First-principles data

Q: What does HSE06 on r2SCAN+rVV10 geometries give for antipolar orthorhombic (Pbca) Hf0.5Zr0.5O2 with Si on 6.25% of the cation sites and uncompensated vacancies on 3.12% of the O sites (stress-free, one quasi-random Hf15Zr15Si2O62 cell) (remark: not checked against measurements)?
A: The computed band gap (counting any defect levels) is 2.36 eV.

Q: What does r2SCAN+rVV10 give for a 5-atom Ta cluster on monolayer MoS2 (remark: this method missed its lab check; reactions weren't searched for, so a lower one may exist)?
A: The energy of a form that breaks surface bonds, relative to the lowest intact form is -5.11 eV.

Task: estimate the PBEsol on rescaled r2SCAN geometries (VASP) result for interstitial hydrogen at an intrinsic stacking fault on the (111) plane of SiC (silicon carbide) (F-43m) (charge +1) (remark: not checked against measurements; uncertain by about 0.01 eV from the potential step across the fault).
Answer: segregation energy (on the lowest site in the fault, negative if bound, from the side of the polar fault on which the guest's energy is lower) 0.031 eV and segregation energy (on the lowest site near the fault, negative if bound, from the side of the polar fault on which the guest's energy is lower) 0.002 eV

Task: estimate the DFT (PBEsol) result for the band of the wag of NH2 bonded to two Si (one mode per cell) at the reacting site after the step N-H* + MoF6 → N-MoF5* + HF on β-Si3N4(0001) with 6.0 NH2 and 6.0 NH per nm² (1.5 nm² cell) (remark: such values missed their lab check in r2SCAN+rVV10; the product may have lower forms).
Answer: harmonic wavenumber 1255 cm-1

Task: estimate the r2SCAN+rVV10 result for a full inhibitor layer of butylphosphonic acid (bound by BuPO3H2 + OH* → PC4H10O3* + H2O) on amorphous Ta2O5 with 4.7 OH per nm² (1.27 nm² cell, 4.7 molecules per nm²) (remark: one patch of a glass that a learned potential made; sensitive to the site; the slab has a lower form).
Answer: highest occupied level of the slab (relative to vacuum) -6.03 eV and lowest unoccupied level of the slab (relative to vacuum) -2.35 eV

Task: estimate the ωB97M-V//ωB97X-D3(BJ) result for the gas-phase dissociative ionization e⁻ + Zr(NMe2)4 → Zr(NMe2)3⁺ + NMe2 + 2 e⁻ (remark: not checked against measurements).
Answer: thermochemical threshold energy at 0 K 8.96 eV

Task: estimate the DFT-LDA result for the rutile phase of TiO2 ((110) film clamped to the lattice of MoO2, space group Imma, the ideal rutile cell's axes a ≤ b, single domain at 0 K and fixed strain) (remark: the same calculation in r2SCAN+rVV10 missed its lab check; undoped rutile TiO2 comes out much too soft).
Answer: lowest principal static permittivity 36.9, middle principal static permittivity 62.9 and highest principal static permittivity 95.3

Q: What does r2SCAN-D4//ωB97X-D3(BJ) give for the gas-phase ion-pair formation e⁻ + TaO(OH) → TaO⁺ + OH⁻ + e⁻ (remark: not checked against measurements)?
A: The thermochemical threshold energy at 0 K is 11.30 eV.